Calculations on Zr6IrPd5 (Immm) with r2SCAN yield an average Bader volume of Zr of 14.3 Å³, an average Bader volume of Ir of 26.0 Å³ and an average Bader volume of Pd of 22.1 Å³.